First-principles data

AuAl2 [Fm-3m, no. 225], (111) surface plane, fluorite-type structure, 17.3 Å slab, relaxed in the 1×1 cell, cut between atomic planes 1.73 Å apart, with Al outermost on both sides, for the Au atom 0.69 Å below the outermost atom by r2SCAN -> z − z_bulk (z along the outward surface normal) 0.01 Å, lateral atomic relaxation from the bulk-truncated position 0.00 Å, q_Bader -3.35 e, nearest Au–Al separation 2.548 Å
NiSi2, close-packed A-step edge (square microfacet) on the (111) face, fluorite structure, unreconstructed, terrace ending in a whole Si-Ni-Si layer, one layer high, from the vicinal (335) surface with terraces 12.1 Å wide, third lowest-energy edge termination in PBEsol at midway chemical potentials, whose least coordinated atom is Ni with 4 neighbours, with 1 fewer Si atom per period than the crystal and its terraces would have, mean over the Ni atoms with 7 neighbours within 2.80 Å by PBEsol -> displacement Δz from the ideal bulk site along the outward normal of the vicinal surface -0.06 Å, mean signed deviation of bond lengths from their bulk values -1.1 %, occupied d-band center relative to the Fermi level -3.33 eV
WSi2 [I4/mmm], (101) surface, C11b structure, 17.8 Å slab, relaxed in the 1×1 cell, cut between atomic planes 0.98 Å apart, with Si outermost on both sides, for the outermost Si atom by r2SCAN -> z − z_bulk (z along the outward surface normal) -0.12 Å, lateral atomic relaxation from the bulk-truncated position 0.10 Å, q_Bader -0.13 e, shortest Si-Si interatomic distance 2.523 Å
CoSi2, close-packed A-step edge (square microfacet) on the (111) face, fluorite structure, unreconstructed, terrace ending in a whole Si-Co-Si layer, one layer high, from the vicinal (223) surface with terraces 15.2 Å wide, second lowest-energy edge termination in PBEsol at midway chemical potentials, whose least coordinated atom is Si with 5 neighbours, stoichiometric, for the Si atom with 8 neighbours within 2.76 Å by PBEsol -> displacement Δz from the ideal bulk site along the outward normal of the vicinal surface 0.06 Å, mean signed deviation of bond lengths from their bulk values 0.2 %
NiAl [Pm-3m, no. 221], surface step running in the [011] direction on the (100) facet with aluminum termination, unreconstructed, one layer high, from the vicinal (6 -1 1) surface with terraces 12.2 Å wide, second lowest-energy edge termination in PBEsol at midway chemical potentials, whose least coordinated atom is Al with 6 neighbours, stoichiometric, for the Al atom with 6 neighbours within 2.98 Å by PBEsol -> displacement Δz from the ideal bulk site along the outward normal of the vicinal surface -0.22 Å, mean signed deviation of bond lengths from their bulk values -0.9 %
TiN [Fm-3m, no. 225], [010]-oriented step edge on the (100) face, vicinal (301), 6.3 Å terraces, step height 1 ML, no reconstruction, avg. over Ti sites with CN = 5 for r_cut = 2.53 Å by PBEsol -> displacement Δz from the ideal bulk site along the outward normal of the vicinal surface -0.14 Å, mean signed deviation of bond lengths from their bulk values -2.0 %, occupied d-band center relative to the Fermi level -3.58 eV
Co [P63/mmc], open step along [1-100] on the (0001) surface, unreconstructed, one layer high, from the vicinal (11-24) surface with terraces 2.5 Å wide, mean of two alternating steps, mean over the Co atoms with 9 neighbours within 2.92 Å by PBEsol -> displacement Δz from the ideal bulk site along the outward normal of the vicinal surface -0.01 Å, mean signed deviation of bond lengths from their bulk values -0.9 %, occupied d-band center relative to the Fermi level -2.07 eV, local magnetic moment 1.69 Bohr magnetons
Ir [Fm-3m], open step along [11-2] on the (111) surface, unreconstructed, one layer high, from the vicinal (465) surface with terraces 13.6 Å wide, for the Ir atom with 11 neighbours within 3.25 Å by PBEsol -> displacement Δz from the ideal bulk site along the outward normal of the vicinal surface 0.06 Å, mean signed deviation of bond lengths from their bulk values 0.0 %, occupied d-band center relative to the Fermi level -3.60 eV
Cu [Fm-3m, no. 225], (110) surface plane, 16.4 Å thick slab, relaxed (1×1) surface, cleaved between atomic layers 1.26 Å apart, Cu atom 2.45 Å below the topmost atom by r2SCAN -> z − z_bulk (z along the outward surface normal) -0.02 Å, lateral atomic relaxation from the bulk-truncated position 0.00 Å, q_Bader 0.02 e, shortest Cu-Cu interatomic distance 2.446 Å
NbAl3 [I4/mmm], (100) surface, D022 structure, 15.3 Å slab, relaxed in the 1×1 cell, cut between atomic planes 1.92 Å apart, with Nb and Al outermost on both sides, for the Al atom 1.89 Å below the outermost atom by r2SCAN -> z − z_bulk (z along the outward surface normal) 0.03 Å, lateral atomic relaxation from the bulk-truncated position 0.00 Å, q_Bader 0.22 e, shortest Al-Al interatomic distance 2.689 Å
Ru [P63/mmc, no. 194], step along the [1-210] direction, of the type produced by an offcut toward (10-10), on the (10-11)-oriented surface, (30-32) vicinal slab, no reconstruction, step height 1 layer, terrace width 13.4 Å, short first interlayer spacing on the terrace, second-lowest-energy step-edge termination (PBEsol), minimum coordination number 6 at Ru, evaluated at the Ru site of coordination number 10 within 3.15 Å by PBEsol -> displacement Δz from the ideal bulk site along the outward normal of the vicinal surface 0.02 Å, mean signed deviation of bond lengths from their bulk values -0.5 %, occupied d-band center relative to the Fermi level -2.97 eV
Mo [Im-3m, no. 229], kink in a ledge lying along [1-11] on the (110) surface plane, Mo atom with coordination number 7 (cutoff 3.25 Å) on the unreconstructed (17 14 -5) vicinal surface, kink spacing 11.7 Å, terrace width 9.1 Å by PBEsol -> displacement Δz from the ideal bulk site along the outward normal of the vicinal surface -0.24 Å, mean signed deviation of bond lengths from their bulk values -4.3 %, occupied d-band center relative to the Fermi level -2.10 eV
C [Fd-3m, no. 227], (111) surface plane, 18.5 Å thick slab, relaxed (1×1) surface, cleaved between atomic layers 1.54 Å apart, C atom 0.36 Å below the topmost atom by r2SCAN -> z − z_bulk (z along the outward surface normal) 0.09 Å, lateral atomic relaxation from the bulk-truncated position 0.00 Å, q_Bader 0.03 e, shortest C-C interatomic distance 1.496 Å, local magnetic moment 0.05 Bohr magnetons
TiSi2 [Fddd, no. 70], (001) surface plane, C54 structure, axes b < a < c, 17.0 Å slab, relaxed in the 1×1 cell, cut between atomic planes 2.13 Å apart, with Ti and Si outermost on both sides, for the outermost Ti atom by r2SCAN -> z − z_bulk (z along the outward surface normal) -0.01 Å, lateral atomic relaxation from the bulk-truncated position 0.00 Å, q_Bader 1.20 e, nearest Ti–Si separation 2.553 Å
VAl3 [I4/mmm, no. 139], (001) surface plane, D022 structure, 16.5 Å slab, relaxed in the 1×1 cell, cut between atomic planes 2.06 Å apart, with Al outermost on one side and V and Al on the other, on the side cut with Al outermost, for the Al atom 2.04 Å below the outermost atom by r2SCAN (remark: r2SCAN probably overstates the clean faces' magnetism) -> z − z_bulk (z along the outward surface normal) -0.02 Å, lateral atomic relaxation from the bulk-truncated position 0.00 Å, q_Bader 0.10 e, nearest Al–V separation 2.646 Å, local magnetic moment 0.00 Bohr magnetons
SiC [P63mc], (10-11) surface, 4H polytype, 15.5 Å slab, relaxed in the 1×1 cell, cut between atomic planes 0.48 Å apart, with Si outermost on one side and C on the other, on the side cut with C outermost, for the Si atom 0.90 Å below the outermost atom by r2SCAN (remark: may depend on the slab's thickness) -> z − z_bulk (z along the outward surface normal) 0.07 Å, lateral atomic relaxation from the bulk-truncated position 0.14 Å, q_Bader 2.71 e, nearest Si–C separation 1.833 Å, local magnetic moment 0.02 Bohr magnetons
MoSi2, [001]-oriented step edge on the (110) face, C11b structure, unreconstructed, one layer high, from the vicinal (320) surface with terraces 11.3 Å wide, for the Mo atom with 6 neighbours within 3.13 Å by PBEsol -> displacement Δz from the ideal bulk site along the outward normal of the vicinal surface -0.13 Å, mean signed deviation of bond lengths from their bulk values -3.4 %, occupied d-band center relative to the Fermi level -2.15 eV
CdTe [F-43m], (110) surface, 18.5 Å slab, relaxed in the 1×1 cell, cut between atomic planes 2.32 Å apart, with Cd and Te outermost on both sides, for the outermost Te atom by r2SCAN -> z − z_bulk (z along the outward surface normal) 0.21 Å, lateral atomic relaxation from the bulk-truncated position 0.15 Å, q_Bader -0.54 e, nearest Te–Cd separation 2.776 Å
Ta [Im-3m, no. 229], [1-10]-oriented step edge on the (110) face, 11-fold coordinated Ta atom (neighbors within 3.41 Å) on the stepped (3 3 -2) surface with 4.9 Å wide terraces and unreconstructed single-layer steps by PBEsol -> displacement Δz from the ideal bulk site along the outward normal of the vicinal surface -0.05 Å, mean signed deviation of bond lengths from their bulk values -1.4 %, occupied d-band center relative to the Fermi level -1.67 eV
Al2O3 [R-3c, no. 167], (10-11) surface plane, corundum-type, slab thickness 15.7 Å, 1×1 cell, relaxed, cut across a 0.44 Å interlayer spacing, O termination on both faces, for O at a depth of 0.82 Å from the outermost atom by r2SCAN -> z − z_bulk (z along the outward surface normal) 0.07 Å, lateral atomic relaxation from the bulk-truncated position 0.24 Å, q_Bader -1.66 e, nearest O–Al separation 1.768 Å
MgAl2O4 [Fd-3m, no. 227], (311) surface plane, spinel structure, 14.6 Å slab, relaxed in the 1×1 cell, a cut that shares one atomic plane's atoms between the two sides, with O outermost on both sides, on one of the slab's two faces, for the Mg atom 0.44 Å below the outermost atom by r2SCAN (remark: may depend on the slab's thickness) -> z − z_bulk (z along the outward surface normal) 0.11 Å, lateral atomic relaxation from the bulk-truncated position 0.10 Å, q_Bader 1.69 e, nearest Mg–O separation 1.94 Å
Rh [Fm-3m, no. 225], [010]-oriented step edge on the (100) face, 11-fold coordinated Rh atom (neighbors within 3.20 Å) on the stepped (301) surface with 5.7 Å wide terraces and unreconstructed single-layer steps by PBEsol -> displacement Δz from the ideal bulk site along the outward normal of the vicinal surface 0.02 Å, mean signed deviation of bond lengths from their bulk values -0.7 %, occupied d-band center relative to the Fermi level -2.99 eV
RuAl [Pm-3m, no. 221], surface step running in the [010] direction on the (100) facet with aluminum termination, single-height step on vicinal (201) with 6.0 Å wide terraces, no reconstruction, PBEsol lowest-energy edge at midpoint chemical potentials, minimum coordination number 6 at Al, 0.5 extra Al atoms per repeat unit with respect to the bulk and terraces, at the Al site with coordination number 6 within 3.09 Å by PBEsol -> displacement Δz from the ideal bulk site along the outward normal of the vicinal surface -0.10 Å, mean signed deviation of bond lengths from their bulk values -2.1 %
Si3N4 [P63/m], (10-11) surface, β-Si3N4-type structure, 15.9 Å slab, relaxed in the 1×1 cell, cut between atomic planes 0.26 Å apart, with N outermost on both sides, for the N atom 0.80 Å below the outermost atom by r2SCAN (remark: may depend on the slab's thickness) -> z − z_bulk (z along the outward surface normal) 0.18 Å, lateral atomic relaxation from the bulk-truncated position 0.13 Å, q_Bader -2.28 e, nearest N–Si separation 1.679 Å
MgO [Fm-3m, no. 225], (311) surface plane, slab thickness 16.4 Å, surface cell 1×1, ions relaxed, plane spacing d = 0.63 Å at the cut, as-cut terminations O and Mg, O side, Mg atom at depth 1.66 Å (outermost atom at 0) by r2SCAN (remark: may depend on the slab's thickness) -> z − z_bulk (z along the outward surface normal) 0.12 Å, lateral atomic relaxation from the bulk-truncated position 0.05 Å, q_Bader 1.68 e, nearest Mg–O separation 2.048 Å, local magnetic moment 0.00 Bohr magnetons
IrAl [Pm-3m], (110) surface, 16.9 Å slab, relaxed in the 1×1 cell, cut between atomic planes 2.12 Å apart, with Ir and Al outermost on both sides, for the Ir atom 0.22 Å below the outermost atom by r2SCAN -> z − z_bulk (z along the outward surface normal) -0.10 Å, lateral atomic relaxation from the bulk-truncated position 0.00 Å, q_Bader -2.25 e, nearest Ir–Al separation 2.48 Å
Al [Fm-3m, no. 225], open [11-2] step on the (111) surface, 6-fold coordinated Al atom (neighbors within 3.41 Å) on the stepped (132) surface with 5.7 Å wide terraces and unreconstructed single-layer steps by PBEsol -> displacement Δz from the ideal bulk site along the outward normal of the vicinal surface -0.13 Å, mean signed deviation of bond lengths from their bulk values -2.6 %
Si [Fd-3m, no. 227], (311) surface plane, 18.0 Å thick slab, relaxed (1×1) surface, cleaved between atomic layers 0.41 Å apart, Si atom 2.09 Å below the topmost atom by r2SCAN -> z − z_bulk (z along the outward surface normal) 0.00 Å, lateral atomic relaxation from the bulk-truncated position 0.01 Å, q_Bader 0.06 e, shortest Si-Si interatomic distance 2.351 Å
TiC [Fm-3m, no. 225], (111) surface plane, 17.5 Å slab, relaxed (1×1) cell, cleaved between planes 1.25 Å apart, C- and Ti-terminated faces, Ti atom 2.43 Å below the topmost atom of the Ti-terminated face by r2SCAN (remark: r2SCAN probably overstates the clean faces' magnetism) -> z − z_bulk (z along the outward surface normal) -0.06 Å, lateral atomic relaxation from the bulk-truncated position 0.00 Å, q_Bader 1.75 e, nearest Ti–C separation 2.126 Å, local magnetic moment 0.12 Bohr magnetons
SiO2 [P3121, no. 152], (0001) surface plane, α-quartz structure, 16.2 Å slab, relaxed in the 1×1 cell, cut between atomic planes 0.54 Å apart, with O outermost on both sides, for the O atom 2.25 Å below the outermost atom by r2SCAN (remark: may depend on the slab's thickness; the slab may have begun to change phase, so it may depend on the thickness) -> z − z_bulk (z along the outward surface normal) -0.16 Å, lateral atomic relaxation from the bulk-truncated position 0.33 Å, q_Bader -1.64 e, nearest O–Si separation 1.622 Å